[LAK] pyrite-type PtBi2 in Pa-3, r2SCAN structure (remark: without dispersion, so weakly bound layers or chains may lie too far apart): average Fermi velocity = 6.74 ×10⁵ m/s
[HSE06 hybrid DFT] Ni3Sn in Pmmn, at the r2SCAN equilibrium geometry, lattice constants ordered a < c < b: average Fermi velocity = 6.44 ×10⁵ m/s
[HSE06 hybrid DFT] Zr5Sb3Se in P63/mcm, r2SCAN structure: average Fermi velocity = 4.37 ×10⁵ m/s
[LAK] KIn4 in I4/mmm, r2SCAN-relaxed structure: average Fermi velocity = 10.4 ×10⁵ m/s
[r2SCAN + SOC] BaCu8P4 in I4/m, r2SCAN-relaxed structure: average Fermi velocity = 4.89 ×10⁵ m/s
[r2SCAN meta-GGA] LuAuIn in P-62m, r2SCAN structure: average Fermi velocity = 6.83 ×10⁵ m/s
[GGA-PBEsol] Rh6Sn4B in P63/mmc, r2SCAN-relaxed structure: average Fermi velocity = 4.41 ×10⁵ m/s
[LAK] Al2Y in Fd-3m, r2SCAN-relaxed structure: average Fermi velocity = 5.35 ×10⁵ m/s
[LAK] L12 Pt3Al, r2SCAN-relaxed structure (remark: the lattice has imaginary phonons at 295 K in one or more functionals): average Fermi velocity = 4.46 ×10⁵ m/s
[r2SCAN meta-GGA] hcp Pb in P63/mmc, r2SCAN structure: average Fermi velocity = 13.7 ×10⁵ m/s
[LAK] ZrRu2 in P63/mmc, r2SCAN-relaxed structure: average Fermi velocity = 2.60 ×10⁵ m/s
[LAK] MoP in P-6m2, r2SCAN structure: average Fermi velocity = 7.13 ×10⁵ m/s
[GGA-PBEsol] LuNiC2 in Amm2, r2SCAN-optimized geometry with lattice parameters a < b < c (remark: the lattice has imaginary phonons at 295 K in one or more functionals): average Fermi velocity = 4.56 ×10⁵ m/s
[LAK] BaAu in Pnma, r2SCAN-relaxed structure, b < c < a: average Fermi velocity = 4.31 ×10⁵ m/s
[LAK] LaPd in Cmcm, at the r2SCAN equilibrium geometry, lattice constants ordered a < c < b: average Fermi velocity = 5.76 ×10⁵ m/s
[LAK] Ag2ScAl in Fm-3m, r2SCAN-relaxed structure: average Fermi velocity = 6.62 ×10⁵ m/s
[GGA-PBEsol] FeB-type YPt in Pnma, r2SCAN-relaxed structure, b < c < a: average Fermi velocity = 4.76 ×10⁵ m/s
[LAK] LaAg3Al2 in P6/mmm, r2SCAN-relaxed structure: average Fermi velocity = 5.70 ×10⁵ m/s
[r2SCAN meta-GGA] Zr3O in P6322, r2SCAN structure: average Fermi velocity = 2.57 ×10⁵ m/s
[r2SCAN + SOC] Ca3Al2Ge2 in Immm, r2SCAN-optimized geometry with lattice parameters a < b < c: average Fermi velocity = 5.33 ×10⁵ m/s
[r2SCAN + SOC] PbTaSe2 in P-6m2, r2SCAN-relaxed structure (remark: the lattice has imaginary phonons at 295 K in one or more functionals): average Fermi velocity = 6.88 ×10⁵ m/s
[r2SCAN + SOC] Ca7Tl3N2 in Cmmm, crystal structure from r2SCAN, cell edges c, a, b in order of increasing length: average Fermi velocity = 3.89 ×10⁵ m/s
[r2SCAN meta-GGA] HfAu in P4/nmm, r2SCAN-relaxed structure: average Fermi velocity = 6.03 ×10⁵ m/s
[r2SCAN meta-GGA] BaSb3 in C2/m, r2SCAN-optimized geometry, lattice parameters a > b > c (remark: without dispersion, so weakly bound layers or chains may lie too far apart): average Fermi velocity = 5.44 ×10⁵ m/s
[r2SCAN + SOC] Li4RhH5 in I4/mmm, r2SCAN-relaxed structure: average Fermi velocity = 6.73 ×10⁵ m/s
[r2SCAN + SOC] CaNiGa2 in Cmcm, r2SCAN structure, axes a < c < b: average Fermi velocity = 6.51 ×10⁵ m/s
[GGA-PBEsol] Ba in Cmcm, at the r2SCAN equilibrium geometry, lattice constants ordered a < c < b (remark: the structure isn't fully relaxed; the lattice has imaginary phonons at 295 K in one or more functionals): average Fermi velocity = 2.83 ×10⁵ m/s
[HSE06 hybrid DFT] ScNiSn in P-62m, r2SCAN structure: average Fermi velocity = 6.37 ×10⁵ m/s
[r2SCAN meta-GGA] BaNi2P2 in I4/mmm, r2SCAN structure: average Fermi velocity = 5.33 ×10⁵ m/s
[GGA-PBEsol] LaHg3 in P63/mmc, r2SCAN-relaxed structure: average Fermi velocity = 5.10 ×10⁵ m/s
[HSE06 hybrid DFT] epsilon-Au3In, at the r2SCAN equilibrium geometry, lattice constants ordered a < c < b: average Fermi velocity = 14.8 ×10⁵ m/s
[r2SCAN meta-GGA] Heusler Pd2ZrAl in Fm-3m, r2SCAN structure (remark: the lattice has imaginary phonons at 295 K in one or more functionals): average Fermi velocity = 4.86 ×10⁵ m/s